Computed values

crystal  case  theory  remark  result
Ge-substituted tetragonal WSi2(112) (Si-terminated, one Si → Ge, site depth 2.5 Å)  -  r2SCAN+rVV10 on rescaled rev-vdW-DF2 geometries  the same calculation in rev-vdW-DF2 missed its lab check on pure metals  Ge_Si defect formation energy with chemical potentials from solid Ge and solid Si 0.80 eV; E_segr from a like site at 4.4 Å depth to this site (negative if exothermic) 0.14 eV
single B_Si defect 1.9 Å beneath the Si-terminated NbSi2(10-12) surface  -  rev-vdW-DF2  this method missed its lab check on pure metals  ΔE_sub (B from BH3(g) − 3/2 H2(g), Si to Si(s)) 0.32 eV; E_segr from a like site at 4.1 Å depth to this site (negative if exothermic) -0.27 eV
one fluorine atom incorporated on the titanium sublattice of TiSi at 0.8 Å below the Si/Ti-terminated (210) face  axes b < c < a, F relaxes off the site  RPBE on rescaled rev-vdW-DF2 geometries  the same calculation in rev-vdW-DF2 missed its lab check on pure metals; metastable, as the impurity lies lower away from the site  E_sub (F from HF(g) − ½H2(g), Ti to Ti(s)) 2.42 eV; E_segr from a like site at 5.1 Å depth to this site (negative if exothermic) -1.83 eV
substitutional Sb at the Co site 3.0 Å below the Co/Si-terminated CoSi(100) surface  -  RPBE on rescaled rev-vdW-DF2 geometries  the same calculation in rev-vdW-DF2 missed its lab check on pure metals; the clean slab may be magnetic; run without spin, though it may be magnetic; metastable, as a structure with a displaced host atom lies over 1 eV lower  substitution energy ΔE_sub (Sb source: SbH3 gas minus 3/2 H2, Co sink: bulk ferromagnetic Co) 3.57 eV
(100) face of tungsten with one magnesium atom incorporated substitutionally in its first atomic layer  -  r2SCAN+rVV10 on rescaled rev-vdW-DF2 geometries  the same calculation in rev-vdW-DF2 missed its lab check on pure metals  Mg_W defect formation energy with chemical potentials from solid Mg and solid W -1.56 eV; E_segr from a like site at 4.6 Å depth to this site (negative if exothermic) -3.33 eV
W substituting for one Mo atom 4.0 Å beneath the stepped Mo(321) surface  -  RPBE on rescaled rev-vdW-DF2 geometries  the same calculation in rev-vdW-DF2 missed its lab check on pure metals  W_Mo defect formation energy with chemical potentials from solid W and solid Mo 0.01 eV
Ru(10-10) with one Ru atom 4.6 Å below the surface replaced by Cu  -  rev-vdW-DF2  this method missed its lab check on pure metals  Cu_Ru defect formation energy with chemical potentials from solid Cu and solid Ru 0.85 eV
C in place of one Si atom 1.4 Å below the Si-terminated NiSi2(111) surface  C relaxes off the site  RPBE on rescaled rev-vdW-DF2 geometries  the same calculation in rev-vdW-DF2 missed its lab check on pure metals; metastable, as a structure with a displaced host atom lies lower  substitution energy of C for Si (C referenced to gas-phase CH4 minus 2 H2, Si to solid Si) 4.93 eV
one zinc atom incorporated on the rhodium sublattice of RhAl at 4.3 Å below the Al/Rh-terminated (110) face  -  RPBE on rescaled rev-vdW-DF2 geometries  the same calculation in rev-vdW-DF2 missed its lab check on pure metals  Zn_Rh defect formation energy with chemical potentials from solid Zn and solid Rh 2.55 eV
lead in place of an palladium atom in amorphous Pd78Cu6Si16  mean over sites  RPBE on r2SCAN geometries  not checked against measurements; a learned potential made the glass  substitution energy relative to bulk Pb and bulk Pd 0.57 eV
Ga in place of one Al atom 2.5 Å below the Al/Sc-terminated Al3Sc(111) surface  -  rev-vdW-DF2  this method missed its lab check on pure metals  ΔE_sub (Ga from GaH3(g) − 3/2 H2(g), Al to Al(s)) -1.62 eV; E_segr from a like site at 4.9 Å depth to this site (negative if exothermic) -0.03 eV
S in place of one Ir atom 0.8 Å below the Si-terminated IrSi(011) surface  axes b < a < c, S relaxes off the site  RPBE on rescaled rev-vdW-DF2 geometries  the same calculation in rev-vdW-DF2 missed its lab check on pure metals  S_Ir defect formation energy with chemical potentials from gas-phase H2S minus H2 for S and the elemental solid for Ir 0.87 eV
O in place of one N atom 4.8 Å below the N-terminated ε-TaN(10-11) surface  -  BEEF-vdW on rescaled rev-vdW-DF2 geometries  the same calculation in rev-vdW-DF2 missed its lab check on pure metals  substitution energy (O taken from gaseous H2O minus H2, N returned to gaseous NH3 minus 3/2 H2) 0.53 eV
Mo in place of one Si atom 1.9 Å below the Si-terminated TaSi2(10-12) surface  -  r2SCAN+rVV10 on rescaled rev-vdW-DF2 geometries  the same calculation in rev-vdW-DF2 missed its lab check on pure metals  Mo_Si defect formation energy with chemical potentials from solid Mo and solid Si 1.93 eV; E_segr from a like site at 4.2 Å depth to this site (negative if exothermic) -0.30 eV
Rh(100) with one Rh atom 1.8 Å below the surface replaced by W  -  RPBE on rescaled rev-vdW-DF2 geometries  the same calculation in rev-vdW-DF2 missed its lab check on pure metals  W_Rh defect formation energy with chemical potentials from solid W and solid Rh -1.37 eV; E_segr from a like site at 3.7 Å depth to this site (negative if exothermic) -0.52 eV
one germanium atom incorporated on the silicon sublattice of NiSi at 2.5 Å below the Ni/Si-terminated (111) face  axes b < a < c  BEEF-vdW on rescaled rev-vdW-DF2 geometries  the same calculation in rev-vdW-DF2 missed its lab check on pure metals  Ge_Si defect formation energy with chemical potentials from solid Ge and solid Si 0.53 eV; E_segr from a like site at 4.9 Å depth to this site (negative if exothermic) 0.05 eV
substitutional Ni at the Ru site 4.2 Å below the Ru/Si-terminated (110) surface of CsCl-type RuSi  -  RPBE on rescaled rev-vdW-DF2 geometries  the same calculation in rev-vdW-DF2 missed its lab check on pure metals  E_sub (Ni replacing Ru, vs. solid Ru and FM solid Ni) 1.02 eV
P substituting for one Pt atom at a depth of 1.0 Å in Si-terminated PtSi(011)  axes b < a < c, P relaxes off the site  rev-vdW-DF2  this method missed its lab check on pure metals  ΔE_sub (P from PH3(g) − 3/2 H2(g), Pt to Pt(s)) 1.10 eV; E_segr from a like site at 4.0 Å depth to this site (negative if exothermic) -1.16 eV
(111) face of copper with one tungsten atom incorporated substitutionally in its first atomic layer  -  rev-vdW-DF2  this method missed its lab check on pure metals  W_Cu defect formation energy with chemical potentials from solid W and solid Cu 2.75 eV; E_segr from a like site at 4.1 Å depth to this site (negative if exothermic) 0.59 eV
Ge occupying a single Si vacancy 3.1 Å below the δ-Ni2Si(100) surface with Ni termination  axes b < a < c  rev-vdW-DF2  this method missed its lab check on pure metals; the clean slab may be magnetic  Ge_Si defect formation energy with chemical potentials from solid Ge and solid Si 0.75 eV
substitutional O on the Si site 4.6 Å below the Si/Ti-terminated C54-TiSi2(131) surface  axes a < b < c, O relaxes off the site  r2SCAN+rVV10 on rescaled rev-vdW-DF2 geometries  the same calculation in rev-vdW-DF2 missed its lab check on pure metals  O_Si defect formation energy with chemical potentials from gas-phase H2O minus H2 for O and the elemental solid for Si 1.73 eV
substitutional Cl at the Al site 2.1 Å below the Al/Ru-terminated RuAl(110) surface  -  rev-vdW-DF2  this method missed its lab check on pure metals  E_sub (Cl from HCl(g) − ½H2(g), Al to Al(s)) 4.54 eV; E_segr from a like site at 4.2 Å depth to this site (negative if exothermic) -0.17 eV
Ta(110) with one Ta atom 4.6 Å below the surface replaced by O  O relaxes off the site  r2SCAN+rVV10 on rescaled rev-vdW-DF2 geometries  the same calculation in rev-vdW-DF2 missed its lab check on pure metals  O_Ta defect formation energy with chemical potentials from gas-phase H2O minus H2 for O and the elemental solid for Ta 0.35 eV
substitutional Cl at the Co site 1.9 Å below the Co/Si-terminated CoSi2(110) surface  -  RPBE on rescaled rev-vdW-DF2 geometries  the same calculation in rev-vdW-DF2 missed its lab check on pure metals; metastable, as the impurity lies over 1 eV lower away from the site  ΔE_sub for μ(Cl) = E(HCl gas) − ½ E(H2 gas) and μ(Co) = E(FM solid Co) 4.17 eV; E_segr from a like site at 3.8 Å depth to this site (negative if exothermic) -0.08 eV